Relaxed structures from a DFT study of Re on Mo's site next to interstitial H in MoS2 (P63/mmc); 2H polytype, at the measured lattice

They can include metastable forms, forms that only their symmetry keeps from distorting, and reference structures, such as a clean host or a free molecule. Many lattices were held, and may come from another functional. Learned potentials proposed many of the starting structures, and made any amorphous part.

A supercell with the defect (1 H, 23 Mo, 1 Re and 48 S atoms), relaxed in r2SCAN:
73
Lattice="0 10.9777 0 9.507 -5.4889 0 -3.169 0 -12.324" pbc="T T T"
S 6.366 -1.86 -10.862
S 4.746 0.946 -10.859
S 3.167 -1.835 -10.767
S -1.589 0.904 -10.809
S 1.578 0.887 -10.789
S 0.005 3.639 -10.818
S 3.164 3.654 -10.811
S 6.328 3.666 -10.817
S -1.578 6.402 -10.828
S 1.596 6.41 -10.788
S 4.732 6.406 -10.79
S 0.013 9.149 -10.79
Re 4.806 -0.89 -9.411
Mo 6.331 -3.661 -9.262
Mo -0.009 1.818 -9.25
Mo 3.167 1.82 -9.261
Mo 6.329 1.821 -9.282
Mo -1.591 4.561 -9.284
Mo 1.575 4.555 -9.259
Mo 4.74 4.567 -9.253
Mo -0.014 7.307 -9.253
Mo -1.602 10.054 -9.255
Mo 1.586 -0.94 -9.197
Mo 3.153 7.328 -9.196
S 6.268 -1.805 -7.762
S 4.742 0.833 -7.763
S -1.6 0.91 -7.702
S 1.582 0.925 -7.689
S 3.162 3.642 -7.702
S 6.318 3.633 -7.706
S -0.025 3.65 -7.705
S -1.606 6.384 -7.719
S 1.557 6.364 -7.697
S 4.765 6.393 -7.689
S -0.041 9.134 -7.693
S 2.992 -1.932 -7.456
H 2.011 8.49 -6.637
S 6.342 -3.648 -4.628
S 1.586 -0.895 -4.613
S 4.757 -0.905 -4.624
S 7.925 -0.905 -4.63
S 0.005 1.841 -4.627
S 3.173 1.839 -4.627
S 6.341 1.838 -4.631
S 1.588 4.584 -4.628
S 4.758 4.585 -4.627
S 7.927 4.584 -4.628
S 0.007 7.33 -4.628
S 3.18 7.321 -4.612
Mo 7.928 -4.563 -3.075
Mo 3.175 -1.819 -3.068
Mo 6.343 -1.819 -3.074
Mo 1.589 0.93 -3.067
Mo 4.759 0.924 -3.074
Mo 7.927 0.925 -3.075
Mo 0.004 3.669 -3.075
Mo 3.175 3.669 -3.074
Mo 6.343 3.668 -3.075
Mo 1.589 6.413 -3.071
Mo 4.763 6.412 -3.068
Mo 0.004 9.159 -3.071
S 6.346 -3.648 -1.519
S 1.588 -0.904 -1.515
S 4.76 -0.904 -1.517
S 7.926 -0.904 -1.521
S 0.002 1.841 -1.519
S 3.177 1.841 -1.518
S 6.342 1.839 -1.523
S 1.589 4.583 -1.521
S 4.759 4.581 -1.519
S 7.925 4.585 -1.521
S 0.004 7.328 -1.52
S 3.175 7.326 -1.515

A supercell with the defect (1 H, 23 Mo, 1 Re and 48 S atoms), relaxed in HSE06:
73
Lattice="0 10.9777 0 9.507 -5.4889 0 -3.169 0 -12.324" pbc="T T T"
S 6.375 -1.87 -10.852
S 4.743 0.962 -10.85
S 3.168 -1.833 -10.751
S -1.586 0.904 -10.794
S 1.579 0.888 -10.772
S 0.009 3.639 -10.805
S 3.164 3.658 -10.797
S 6.329 3.67 -10.804
S -1.578 6.403 -10.817
S 1.598 6.412 -10.776
S 4.733 6.408 -10.773
S 0.015 9.152 -10.776
Re 4.817 -0.882 -9.428
Mo 6.334 -3.665 -9.261
Mo -0.008 1.819 -9.251
Mo 3.165 1.825 -9.262
Mo 6.329 1.825 -9.288
Mo -1.588 4.561 -9.29
Mo 1.576 4.558 -9.261
Mo 4.742 4.569 -9.254
Mo -0.013 7.308 -9.259
Mo -1.6 10.056 -9.257
Mo 1.583 -0.937 -9.197
Mo 3.153 7.325 -9.198
S 6.269 -1.8 -7.787
S 4.746 0.833 -7.787
S -1.597 0.91 -7.718
S 1.584 0.929 -7.706
S 3.162 3.646 -7.719
S 6.32 3.634 -7.726
S -0.024 3.654 -7.725
S -1.607 6.385 -7.742
S 1.554 6.365 -7.717
S 4.767 6.394 -7.706
S -0.043 9.133 -7.713
S 2.976 -1.941 -7.463
H 2.003 8.482 -6.656
S 6.342 -3.65 -4.608
S 1.586 -0.897 -4.594
S 4.757 -0.907 -4.605
S 7.925 -0.907 -4.61
S 0.004 1.839 -4.608
S 3.172 1.838 -4.608
S 6.34 1.837 -4.61
S 1.588 4.583 -4.608
S 4.757 4.583 -4.607
S 7.926 4.582 -4.608
S 0.005 7.328 -4.607
S 3.179 7.32 -4.594
Mo 7.927 -4.565 -3.071
Mo 3.175 -1.821 -3.065
Mo 6.342 -1.821 -3.07
Mo 1.589 0.928 -3.065
Mo 4.758 0.923 -3.071
Mo 7.926 0.923 -3.072
Mo 0.003 3.668 -3.071
Mo 3.174 3.668 -3.07
Mo 6.342 3.667 -3.072
Mo 1.588 6.411 -3.067
Mo 4.762 6.41 -3.065
Mo 0.003 9.157 -3.067
S 6.345 -3.649 -1.532
S 1.587 -0.905 -1.529
S 4.759 -0.906 -1.531
S 7.925 -0.905 -1.534
S 0.001 1.84 -1.532
S 3.176 1.84 -1.531
S 6.341 1.837 -1.536
S 1.588 4.582 -1.534
S 4.759 4.58 -1.532
S 7.924 4.583 -1.533
S 0.003 7.327 -1.533
S 3.174 7.325 -1.529

A supercell with the defect (1 H, 23 Mo, 1 Re and 48 S atoms), relaxed in PBEsol:
73
Lattice="0 10.9777 0 9.507 -5.4889 0 -3.169 0 -12.324" pbc="T T T"
S 6.36 -1.861 -10.857
S 4.745 0.936 -10.853
S 3.16 -1.842 -10.77
S -1.591 0.899 -10.807
S 1.575 0.883 -10.788
S 0.003 3.636 -10.817
S 3.162 3.649 -10.809
S 6.327 3.66 -10.815
S -1.579 6.398 -10.826
S 1.595 6.406 -10.787
S 4.73 6.401 -10.79
S 0.012 9.145 -10.789
Re 4.795 -0.902 -9.399
Mo 6.328 -3.664 -9.263
Mo -0.012 1.814 -9.252
Mo 3.166 1.815 -9.262
Mo 6.328 1.816 -9.283
Mo -1.593 4.558 -9.284
Mo 1.573 4.552 -9.261
Mo 4.739 4.562 -9.255
Mo -0.014 7.303 -9.254
Mo -1.602 10.048 -9.257
Mo 1.584 -0.944 -9.201
Mo 3.152 7.325 -9.199
S 6.269 -1.81 -7.762
S 4.742 0.83 -7.763
S -1.602 0.905 -7.707
S 1.581 0.922 -7.694
S -0.026 3.648 -7.71
S 3.16 3.639 -7.707
S 6.318 3.628 -7.71
S -1.606 6.381 -7.723
S 1.557 6.367 -7.699
S 4.764 6.389 -7.695
S -0.034 9.126 -7.694
S 2.985 -1.939 -7.47
H 1.974 8.473 -6.628
S 6.345 -3.644 -4.624
S 1.59 -0.893 -4.613
S 4.76 -0.9 -4.621
S 7.929 -0.9 -4.624
S 0.008 1.845 -4.623
S 3.175 1.844 -4.622
S 6.345 1.844 -4.625
S 1.591 4.589 -4.623
S 4.76 4.59 -4.622
S 7.93 4.589 -4.623
S 0.011 7.335 -4.625
S 3.18 7.328 -4.613
Mo 7.931 -4.558 -3.074
Mo 3.178 -1.815 -3.068
Mo 6.346 -1.814 -3.073
Mo 1.592 0.934 -3.066
Mo 4.761 0.929 -3.073
Mo 7.931 0.93 -3.073
Mo 0.007 3.674 -3.073
Mo 3.177 3.674 -3.072
Mo 6.346 3.673 -3.074
Mo 1.592 6.418 -3.071
Mo 4.765 6.418 -3.068
Mo 0.008 9.163 -3.071
S 6.349 -3.643 -1.522
S 1.591 -0.9 -1.518
S 4.763 -0.899 -1.52
S 7.929 -0.899 -1.522
S 0.005 1.846 -1.521
S 3.179 1.845 -1.52
S 6.345 1.844 -1.524
S 1.591 4.588 -1.522
S 4.762 4.587 -1.521
S 7.928 4.59 -1.523
S 0.007 7.333 -1.521
S 3.177 7.331 -1.518

A supercell with the defect (1 H, 23 Mo, 1 Re and 48 S atoms), relaxed in RPBE:
73
Lattice="0 10.9777 0 9.507 -5.4889 0 -3.169 0 -12.324" pbc="T T T"
S 6.363 -1.86 -10.872
S 4.746 0.94 -10.868
S 3.162 -1.84 -10.789
S -1.591 0.9 -10.82
S 1.576 0.886 -10.803
S 0.003 3.638 -10.829
S 3.162 3.651 -10.823
S 6.328 3.662 -10.828
S -1.579 6.399 -10.838
S 1.595 6.407 -10.801
S 4.732 6.402 -10.805
S 0.012 9.146 -10.803
Re 4.796 -0.899 -9.401
Mo 6.328 -3.662 -9.262
Mo 3.166 1.816 -9.261
Mo 6.328 1.818 -9.28
Mo -1.592 4.559 -9.281
Mo 1.573 4.553 -9.258
Mo 4.739 4.564 -9.252
Mo -0.014 7.305 -9.251
Mo -1.602 10.05 -9.255
Mo 1.587 -0.943 -9.2
Mo -0.011 1.815 -9.25
Mo 3.153 7.328 -9.199
S 6.268 -1.809 -7.744
S 4.74 0.831 -7.745
S -1.602 0.908 -7.689
S 1.581 0.923 -7.677
S -0.026 3.648 -7.691
S 3.161 3.639 -7.688
S 6.318 3.631 -7.692
S -1.606 6.383 -7.704
S 1.558 6.365 -7.683
S 4.763 6.39 -7.677
S -0.036 9.13 -7.679
S 2.99 -1.934 -7.452
H 1.993 8.484 -6.625
S 6.344 -3.646 -4.642
S 1.588 -0.892 -4.626
S 4.758 -0.903 -4.638
S 7.927 -0.902 -4.644
S 0.007 1.843 -4.641
S 3.174 1.842 -4.641
S 6.343 1.842 -4.645
S 1.59 4.587 -4.641
S 4.76 4.588 -4.64
S 7.929 4.587 -4.642
S 0.009 7.333 -4.641
S 3.181 7.323 -4.625
Mo 7.93 -4.56 -3.076
Mo 3.177 -1.816 -3.068
Mo 6.345 -1.816 -3.075
Mo 1.591 0.934 -3.067
Mo 4.76 0.927 -3.076
Mo 7.929 0.928 -3.077
Mo 0.005 3.673 -3.076
Mo 3.177 3.672 -3.075
Mo 6.345 3.671 -3.077
Mo 1.591 6.416 -3.071
Mo 4.765 6.415 -3.068
Mo 0.006 9.161 -3.072
S 6.348 -3.645 -1.507
S 1.589 -0.901 -1.503
S 4.762 -0.901 -1.506
S 7.927 -0.901 -1.51
S 0.003 1.845 -1.507
S 3.179 1.844 -1.506
S 6.343 1.842 -1.512
S 1.59 4.585 -1.509
S 4.761 4.584 -1.507
S 7.926 4.588 -1.509
S 0.005 7.331 -1.508
S 3.176 7.329 -1.503
